| crystal | space group | system | functional | remark | result |
|---|---|---|---|---|---|
| cubic Y2O3 | Ia-3 | Al on Y's site, on the Y site with 6 O neighbours at a mean 2.28 Å, net spin 0 μB at charge 0 and 1 μB at charge -1 | r2SCAN | from an extrapolated curve; such values missed their lab check | Franck–Condon shift dFC in charge state -1, from the geometry of charge state 0 1.05 eV; Huang-Rhys parameter for charge state -1, from the relaxed geometry of charge state 0 28 |
| diamond cubic elemental silicon | Fd-3m | B–Se complex (B_Si–Se_Si), net magnetization 0 μB (q = +1), 1 μB (q = 0) | DD-r2SCAN | such values missed their lab check | Franck–Condon shift dFC in charge state +1, from the geometry of charge state 0 0.03 eV; Huang-Rhys parameter for charge state +1, from the relaxed geometry of charge state 0 0.87; effective vibrational energy ħΩ of the charge +1 state along the +1/0 configuration coordinate 35 meV; Franck–Condon shift dFC in charge state 0, from the geometry of charge state +1 0.03 eV; Huang-Rhys parameter for charge state 0, from the relaxed geometry of charge state +1 0.84; effective vibrational energy ħΩ of the charge 0 state along the +1/0 configuration coordinate 34 meV |
| monoclinic hafnium(IV) oxide | P21/c | C–La complex (C_O–La_Hf), O site in a shell of 3 Hf, mean radius 2.08 Å, charge states +2 and +1 with net moments of 1 μB and 2 μB respectively, the +2 state being metastable | DD-r2SCAN | it has rearranged away from the named sites; one charge is never the lowest (negative U); such values missed their lab check | Franck–Condon shift dFC in charge state +2, from the geometry of charge state +1 1.41 eV; Huang-Rhys parameter for charge state +2, from the relaxed geometry of charge state +1 38; effective vibrational energy ħΩ of the charge +2 state along the +2/+1 configuration coordinate 33 meV; Franck–Condon shift dFC in charge state +1, from the geometry of charge state +2 1.55 eV; Huang-Rhys parameter for charge state +1, from the relaxed geometry of charge state +2 42; effective vibrational energy ħΩ of the charge +1 state along the +2/+1 configuration coordinate 33 meV |
| wurtzite GaN | P63mc | Mg on Ga's site next to a vacancy of N, net spin 0 μB at charge +2 and 1 μB at charge +1 | HISS | one charge is never the lowest (negative U); such values missed their lab check | Franck–Condon shift dFC in charge state +2, from the geometry of charge state +1 0.96 eV; Huang-Rhys parameter for charge state +2, from the relaxed geometry of charge state +1 38; effective vibrational energy ħΩ of the charge +2 state along the +2/+1 configuration coordinate 22 meV; Franck–Condon shift dFC in charge state +1, from the geometry of charge state +2 1.04 eV; Huang-Rhys parameter for charge state +1, from the relaxed geometry of charge state +2 38; effective vibrational energy ħΩ of the charge +1 state along the +2/+1 configuration coordinate 24 meV |
| α-quartz SiO2 | P3221 | Ge on Si's site next to interstitial Na, net spin 0 μB at charge +1 and 1 μB at charge 0, in a metastable form at charge +1 | r2SCAN | one charge is never the lowest (negative U); such values missed their lab check | Franck–Condon shift dFC in charge state +1, from the geometry of charge state 0 2.75 eV |
| rutile SnO2 | P42/mnm | Os on Sn's site, net spin 2 μB at charge +2 and 3 μB at charge +1, in a metastable form at charge +2 | r2SCAN | a lower electronic state was found; such values missed their lab check | Franck–Condon shift dFC in charge state +2, from the geometry of charge state +1 0.67 eV; Huang-Rhys parameter for charge state +2, from the relaxed geometry of charge state +1 12; effective vibrational energy ħΩ of the charge +2 state along the +2/+1 configuration coordinate 45 meV; Franck–Condon shift dFC in charge state +1, from the geometry of charge state +2 0.72 eV; Huang-Rhys parameter for charge state +1, from the relaxed geometry of charge state +2 13; effective vibrational energy ħΩ of the charge +1 state along the +2/+1 configuration coordinate 47 meV |
| hexagonal lanthanum sesquioxide | - | substitutional Si on the La site, total spin moment of 1 μB in the 0 charge state and 0 μB in the -1 charge state, with a metastable structure in the -1 charge state | HISS | one charge is never the lowest (negative U); depends on the cell's size; from an extrapolated curve; such values missed their lab check | Franck–Condon shift dFC in charge state -1, from the geometry of charge state 0 0.68 eV; Huang-Rhys parameter for charge state -1, from the relaxed geometry of charge state 0 20 |
| rock-salt magnesium monoxide | - | substitutional Pt on the Mg site, net magnetization 2 μB (q = 0), 1 μB (q = -1) | r2SCAN | such values missed their lab check | Franck–Condon shift dFC in charge state 0, from the geometry of charge state -1 1.45 eV; Huang-Rhys parameter for charge state 0, from the relaxed geometry of charge state -1 26; effective vibrational energy ħΩ of the charge 0 state along the 0/-1 configuration coordinate 48 meV; Franck–Condon shift dFC in charge state -1, from the geometry of charge state 0 1.45 eV; Huang-Rhys parameter for charge state -1, from the relaxed geometry of charge state 0 26; effective vibrational energy ħΩ of the charge -1 state along the 0/-1 configuration coordinate 49 meV |
| wurtzite aluminium nitride | - | C–vacancy complex (C_N–V_Al), net magnetization 1 μB (q = -1), 0 μB (q = -2) | HSE06 | one charge is never the lowest (negative U); such values missed their lab check | Franck–Condon shift dFC in charge state -1, from the geometry of charge state -2 0.60 eV; Huang-Rhys parameter for charge state -1, from the relaxed geometry of charge state -2 9.2; effective vibrational energy ħΩ of the charge -1 state along the -1/-2 configuration coordinate 54 meV; Franck–Condon shift dFC in charge state -2, from the geometry of charge state -1 0.70 eV; Huang-Rhys parameter for charge state -2, from the relaxed geometry of charge state -1 10; effective vibrational energy ħΩ of the charge -2 state along the -1/-2 configuration coordinate 58 meV |
| monoclinic gallium sesquioxide | - | Al–vacancy complex (Al_Ga–V_O), mean bond lengths 2.00 Å to the 6 O neighbours of the Ga site and 2.01 Å to the 4 Ga neighbours of the O site, net magnetization 0 μB at charge +2 and 1 μB at charge +1, metastable configuration of charge +1 | DD-r2SCAN | one charge is never the lowest (negative U); it has rearranged away from the named sites; the pair isn't bound at some charges; such values missed their lab check | Franck–Condon shift dFC in charge state +2, from the geometry of charge state +1 1.22 eV; Huang-Rhys parameter for charge state +2, from the relaxed geometry of charge state +1 35; effective vibrational energy ħΩ of the charge +2 state along the +2/+1 configuration coordinate 30 meV; effective vibrational energy ħΩ of the charge +1 state along the +2/+1 configuration coordinate 26 meV |
| bixbyite In2O3 | Ia-3 | Mg on In's site, on the In site with 6 O neighbours at a mean 2.19 Å, net spin 1 μB at charge 0 and 0 μB at charge -1, in a metastable form at charge -1 | DD-r2SCAN | the same atoms are lower as another defect; from an extrapolated curve; such values missed their lab check | Franck–Condon shift dFC in charge state 0, from the geometry of charge state -1 1.03 eV; Huang-Rhys parameter for charge state 0, from the relaxed geometry of charge state -1 31 |
| 3C-SiC | F-43m | vacancy of C, net spin 0 μB at charge +2 and 1 μB at charge +1 | HSE06 | such values missed their lab check | Franck–Condon shift dFC in charge state +2, from the geometry of charge state +1 0.62 eV; Huang-Rhys parameter for charge state +2, from the relaxed geometry of charge state +1 14; effective vibrational energy ħΩ of the charge +2 state along the +2/+1 configuration coordinate 42 meV; effective vibrational energy ħΩ of the charge +1 state along the +2/+1 configuration coordinate 39 meV; spectral width of the emission at T = 0 K (h⁺ capture, initial q = +1) 0.43 eV |
| β-trisilicon tetranitride | - | C–vacancy complex (C_Si–V_N), N site in a shell of 3 Si, mean radius 1.74 Å, charge states -2 and -3 with net moments of 1 μB and 0 μB respectively, the -3 state being metastable | DD-r2SCAN | the same atoms are lower as another defect; such values missed their lab check | Franck–Condon shift dFC in charge state -2, from the geometry of charge state -3 0.86 eV; Huang-Rhys parameter for charge state -2, from the relaxed geometry of charge state -3 14; effective vibrational energy ħΩ of the charge -2 state along the -2/-3 configuration coordinate 54 meV; Franck–Condon shift dFC in charge state -3, from the geometry of charge state -2 0.70 eV; Huang-Rhys parameter for charge state -3, from the relaxed geometry of charge state -2 12; effective vibrational energy ħΩ of the charge -3 state along the -2/-3 configuration coordinate 49 meV |
| cubic cadmium(II) telluride | - | substitutional Sb on the Cd site, net magnetization 0 μB (q = +1), 1 μB (q = 0) | HSE06 | from an extrapolated curve; such values missed their lab check | Franck–Condon shift dFC in charge state 0, from the geometry of charge state +1 0.73 eV |
| monoclinic zirconium(IV) oxide | - | substitutional Cl on the O site, O site in a shell of 3 Zr, mean radius 2.09 Å, charge states +3 and +2 with net moments of 0 μB and 1 μB respectively, the +2 state being metastable | DD-r2SCAN | it has rearranged away from the named sites; the same atoms are lower as another defect; one charge is never the lowest (negative U); such values missed their lab check | Franck–Condon shift dFC in charge state +2, from the geometry of charge state +3 3.70 eV |
| tetragonal strontium titanium trioxide | - | substitutional Ni on the Ti site, net magnetization 0 μB (q = 0), 1 μB (q = -1) | HISS | one charge is never the lowest (negative U); depends on the cell's size; may include a distortion of the host itself; such values missed their lab check | Franck–Condon shift dFC in charge state 0, from the geometry of charge state -1 1.27 eV; Huang-Rhys parameter for charge state 0, from the relaxed geometry of charge state -1 27; effective vibrational energy ħΩ of the charge 0 state along the 0/-1 configuration coordinate 40 meV; Franck–Condon shift dFC in charge state -1, from the geometry of charge state 0 1.41 eV; Huang-Rhys parameter for charge state -1, from the relaxed geometry of charge state 0 27; effective vibrational energy ħΩ of the charge -1 state along the 0/-1 configuration coordinate 46 meV |
| cubic indium monophosphide | F-43m | substitutional Ge on the P site, net magnetization 1 μB (q = 0), 0 μB (q = -1) | HSE06 | from an extrapolated curve; such values missed their lab check | Franck–Condon shift dFC in charge state 0, from the geometry of charge state -1 0.14 eV; Huang-Rhys parameter for charge state 0, from the relaxed geometry of charge state -1 9.2 |
| C | Fd-3m | Si on C's site next to interstitial H, net spin 1 μB at charge 0 and 0 μB at charge -1, in a metastable form at charge 0 | HISS | the pair isn't bound at some charges; such values missed their lab check | Franck–Condon shift dFC in charge state 0, from the geometry of charge state -1 0.45 eV; Huang-Rhys parameter for charge state 0, from the relaxed geometry of charge state -1 5.6; effective vibrational energy ħΩ of the charge 0 state along the 0/-1 configuration coordinate 81 meV; Franck–Condon shift dFC in charge state -1, from the geometry of charge state 0 0.45 eV; Huang-Rhys parameter for charge state -1, from the relaxed geometry of charge state 0 4.9; effective vibrational energy ħΩ of the charge -1 state along the 0/-1 configuration coordinate 90 meV |
| rutile titanium(IV) oxide | - | H interstitial, net magnetization 0 μB (q = +1), 1 μB (q = 0) | HSE06 | depends on the cell's size; such values missed their lab check | Franck–Condon shift dFC in charge state +1, from the geometry of charge state 0 1.00 eV; Huang-Rhys parameter for charge state +1, from the relaxed geometry of charge state 0 28; effective vibrational energy ħΩ of the charge +1 state along the +1/0 configuration coordinate 29 meV; effective vibrational energy ħΩ of the charge 0 state along the +1/0 configuration coordinate 27 meV |
| zinc-blende GaP | F-43m | interstitial Ga, net spin 0 μB at charge +3 and 1 μB at charge +2 | r2SCAN | one charge would lose its carrier to a band; such values missed their lab check | Franck–Condon shift dFC in charge state +3, from the geometry of charge state +2 0.12 eV; Huang-Rhys parameter for charge state +3, from the relaxed geometry of charge state +2 3.8; effective vibrational energy ħΩ of the charge +3 state along the +3/+2 configuration coordinate 28 meV; Franck–Condon shift dFC in charge state +2, from the geometry of charge state +3 0.12 eV; Huang-Rhys parameter for charge state +2, from the relaxed geometry of charge state +3 3.6; effective vibrational energy ħΩ of the charge +2 state along the +3/+2 configuration coordinate 30 meV |
| diamond-cubic germanium | Fd-3m | C–N complex (C_Ge–N_Ge), net magnetization 1 μB (q = 0), 0 μB (q = -1) | HSE06 | such values missed their lab check | Franck–Condon shift dFC in charge state 0, from the geometry of charge state -1 0.12 eV; Huang-Rhys parameter for charge state 0, from the relaxed geometry of charge state -1 5.9; effective vibrational energy ħΩ of the charge 0 state along the 0/-1 configuration coordinate 21 meV; Franck–Condon shift dFC in charge state -1, from the geometry of charge state 0 0.12 eV; Huang-Rhys parameter for charge state -1, from the relaxed geometry of charge state 0 5.9; effective vibrational energy ħΩ of the charge -1 state along the 0/-1 configuration coordinate 21 meV |
| HfZrO4 | Pc | La on Hf's site, net spin 1 μB at charge 0 and 0 μB at charge -1 | HSE06 | the same atoms are lower as another defect; from an extrapolated curve; such values missed their lab check | Franck–Condon shift dFC in charge state 0, from the geometry of charge state -1 1.06 eV; Huang-Rhys parameter for charge state 0, from the relaxed geometry of charge state -1 32 |
| zinc-blende ZnS | F-43m | S vacancy, net magnetization 0 μB (q = 0), 1 μB (q = -1) | HSE06 | such values missed their lab check | Franck–Condon shift dFC in charge state 0, from the geometry of charge state -1 0.79 eV; Huang-Rhys parameter for charge state 0, from the relaxed geometry of charge state -1 55; effective vibrational energy ħΩ of the charge 0 state along the 0/-1 configuration coordinate 13 meV; effective vibrational energy ħΩ of the charge -1 state along the 0/-1 configuration coordinate 15 meV; spectral width of the emission at T = 0 K (h⁺ capture, initial q = -1) 0.27 eV |
| alpha-Al2O3 | R-3c | Pt on Al's site, net spin 1 μB at charge 0 and 2 μB at charge -1 | DD-r2SCAN | such values missed their lab check | Franck–Condon shift dFC in charge state 0, from the geometry of charge state -1 1.74 eV; Huang-Rhys parameter for charge state 0, from the relaxed geometry of charge state -1 30; effective vibrational energy ħΩ of the charge 0 state along the 0/-1 configuration coordinate 50 meV; Franck–Condon shift dFC in charge state -1, from the geometry of charge state 0 1.85 eV; Huang-Rhys parameter for charge state -1, from the relaxed geometry of charge state 0 35; effective vibrational energy ħΩ of the charge -1 state along the 0/-1 configuration coordinate 46 meV |
| h-boron nitride | - | H interstitial, net magnetization 0 μB (q = +1), 1 μB (q = 0) | DD-r2SCAN | one charge is never the lowest (negative U); such values missed their lab check | Franck–Condon shift dFC in charge state +1, from the geometry of charge state 0 3.38 eV; Huang-Rhys parameter for charge state +1, from the relaxed geometry of charge state 0 17; effective vibrational energy ħΩ of the charge +1 state along the +1/0 configuration coordinate 205 meV; Franck–Condon shift dFC in charge state 0, from the geometry of charge state +1 1.52 eV; Huang-Rhys parameter for charge state 0, from the relaxed geometry of charge state +1 22; effective vibrational energy ħΩ of the charge 0 state along the +1/0 configuration coordinate 65 meV |
| cubic Sc2O3 | Ia-3 | vacancy of Sc, on the Sc site with 6 O neighbours at a mean 2.12 Å, net spin 1 μB at charge -2 and 0 μB at charge -3 | HISS | one charge is never the lowest (negative U); such values missed their lab check | Franck–Condon shift dFC in charge state -2, from the geometry of charge state -3 1.43 eV; Huang-Rhys parameter for charge state -2, from the relaxed geometry of charge state -3 27; effective vibrational energy ħΩ of the charge -2 state along the -2/-3 configuration coordinate 48 meV; Franck–Condon shift dFC in charge state -3, from the geometry of charge state -2 1.50 eV; Huang-Rhys parameter for charge state -3, from the relaxed geometry of charge state -2 26; effective vibrational energy ħΩ of the charge -3 state along the -2/-3 configuration coordinate 53 meV |
| zinc-blende gallium monoarsenide | - | C–vacancy complex (C_As–V_Ga), net magnetization 2 μB (q = -2), 1 μB (q = -3) | HSE06 | the pair isn't bound at some charges; such values missed their lab check | Franck–Condon shift dFC in charge state -2, from the geometry of charge state -3 0.14 eV; Huang-Rhys parameter for charge state -2, from the relaxed geometry of charge state -3 11; effective vibrational energy ħΩ of the charge -2 state along the -2/-3 configuration coordinate 11 meV; Franck–Condon shift dFC in charge state -3, from the geometry of charge state -2 0.23 eV; Huang-Rhys parameter for charge state -3, from the relaxed geometry of charge state -2 16; effective vibrational energy ħΩ of the charge -3 state along the -2/-3 configuration coordinate 13 meV |
| rutile germanium(IV) oxide | - | substitutional Zn on the Ge site, net magnetization 1 μB (q = -1), 0 μB (q = -2) | DD-r2SCAN | such values missed their lab check | Franck–Condon shift dFC in charge state -1, from the geometry of charge state -2 0.73 eV; Huang-Rhys parameter for charge state -1, from the relaxed geometry of charge state -2 10; effective vibrational energy ħΩ of the charge -1 state along the -1/-2 configuration coordinate 60 meV; Franck–Condon shift dFC in charge state -2, from the geometry of charge state -1 0.79 eV; Huang-Rhys parameter for charge state -2, from the relaxed geometry of charge state -1 11; effective vibrational energy ħΩ of the charge -2 state along the -1/-2 configuration coordinate 65 meV |
| B4 zinc monoxide | - | substitutional Sb on the Zn site, total spin moment of 0 μB in the +3 charge state and 1 μB in the +2 charge state, with a metastable structure in the +3 charge state | r2SCAN | one charge is never the lowest (negative U); from an extrapolated curve; such values missed their lab check | Franck–Condon shift dFC in charge state +2, from the geometry of charge state +3 0.65 eV; Huang-Rhys parameter for charge state +2, from the relaxed geometry of charge state +3 14 |